According to PBE, cubic Fe4LaAs12 (Im-3) (lattice fixed to that of LaFe4P12) has an average nearest-neighbor distance of 2.263 Å and a ⟨d⟩ from the As site to its 4 NNs of 2.326 Å.